First-principles data

According to LDA on r²SCAN+rVV10 geometries, N(O) substitutional point defect at the 180° domain wall with (010) wall plane in FE orthorhombic Pca2_1 HfO2 (unflipped tetragonal distortion, zero polar-layer shift across the wall, q = -1, defect at x = 0.25, y = 0.25, z = 0.25 of the nonpolar parent cell, 4-fold O site, areal density 1/(53 Å²) on the wall, wall migration with oxygen remaining in the same tetrahedral hole) (remark: not checked against measurements; uncorrected for its images' field, which can attract the wall; may be far too low, as this method favours a form midway through the step) has a migration barrier for the domain-wall step through the defect, easier direction of 0.196 eV and an activation energy of the single wall step that crosses the defect, taken in the harder direction of 0.405 eV.
At the PBEsol on r²SCAN+rVV10 geometries level, Mg(Hf) substitutional point defect at the 180° domain wall with (010) wall plane in FE orthorhombic Pca2_1 HfO2 (defect of charge -2 at (0, 0, 0) in paraelectric parent coordinates, one per 53 Å² of wall, tetragonal pattern unreversed, polar layers unshifted, oxygen staying within its cation tetrahedron as the wall advances) (remark: not checked against measurements; uncorrected for its images' field, which can attract the wall) shows a migration barrier for the domain-wall step through the defect, easier direction of 0.138 eV, an activation energy of the single wall step that crosses the defect, taken in the harder direction of 0.352 eV, an overall migration barrier of the domain wall past the defect in the easier direction of 0.440 eV and an overall migration barrier of the domain wall past the defect in the harder direction of 0.458 eV.